At the DD-RSH-CAM level, Re_Nb in B-Nb2O5 (remark: a charge may not be stable) shows a PL FWHM (300 K, hole capture, initial charge +1) of 0.79 eV. According to HSE06 hybrid DFT, Bi on Mg's site in MgZn7Se8 in F-43m (an ordered alloy) has a PL FWHM (300 K, hole capture, initial charge 0) of 0.43 eV. According to HSE06 hybrid DFT, Ba_Y in Y3Al5O12 garnet (remark: a lower state may be missing; not checked against measurements) has a PL band width W(300 K) for electron capture by the 0 state of 0.66 eV. At the DD-RSH-CAM level, interstitial W in InAlP2 in P-4m2 (remark: a lower state may be missing; this method missed its lab check on levels) shows a PL FWHM (300 K, hole capture, initial charge 0) of 0.24 eV. According to DD-RSH-CAM, Ni on As's site in monoclinic As2Se3 in P21/c (on the 4e site with 3 Se neighbours at a mean 2.42 Å) (remark: a less sure level; this method missed its lab check on levels) has a PL band width W(300 K) for electron capture by the 0 state of 0.29 eV. At the DD-RSH-CAM level, a Bi substitutional on Al in ScAl7N8 in Cm (chemically ordered alloy, 2a site, 4 N neighbors, mean bond length 1.91 Å) shows a PL band width W(300 K) for electron capture by the +1 state of 0.57 eV. At the HSE06 hybrid DFT level, Ti_i in wurtzite BeO (remark: a lower state may be missing; the guest may have taken a host atom's site; this method missed its lab check on levels) shows a PL FWHM (300 K, hole capture, initial charge +1) of 0.92 eV. At the HSE06 hybrid DFT level, Ni_Hf in CdI2-type HfS2 (remark: a charge may not be stable; this method missed its lab check on levels) shows a PL band width W(300 K) for electron capture by the -1 state of 0.43 eV. At the DD-RSH-CAM level, Ta on Cd's site in Mg3CdTe4 in P-43m (an ordered alloy) shows a PL FWHM (300 K, hole capture, initial charge 0) of 0.28 eV. According to HSE06 hybrid DFT, P_Zn in ordered Mg0.5Zn0.5Se in P-4m2 (alloy with ordered site occupancies) has a PL FWHM (300 K, hole capture, initial charge 0) of 0.53 eV. At the DD-RSH-CAM level, Ir_Al in ordered AlSb0.75As0.25 in P-43m (alloy with ordered site occupancies) (remark: a lower state may be missing) shows a PL band width W(300 K) for electron capture by the +1 state of 0.20 eV. At the HSE06 hybrid DFT level, Co_Hf in ordered Hf0.5Zr0.5O2 in Cmmm (remark: this method missed its lab check on levels) shows a PL band width W(300 K) for electron capture by the -1 state of 0.70 eV.